| Formula | Symmetry | Theory | Volume [Å³ per atom] |
|---|---|---|---|
| Ir2CoFe3 | P-3m1 | r²SCAN | 13.0 |